Computed values

[HSE06] (100)-oriented LaNiP2Rh surface [P4/nmm], film 10.2 angstroms in thickness: computed band gap = 0.0 eV
[HISS] (001)-oriented CoGeHf surface [Pnma], film 10.7 angstroms in thickness: density of states within about 0.2 eV of the Fermi level = 0.546 states/eV per atom
[HSE06] S3Se5Sn2V2, neutral Vac_S (site 2 of 3) in a sheet, 36 atoms per supercell, pure elements as reference (remark: doubtful: it includes the strain energy of another functional's geometry): defect formation energy = -2.7 eV
[vdW-DF2] (101)-oriented Al3CoRh2 surface [P4/mmm], film 11.1 angstroms in thickness: work function = 4.3 eV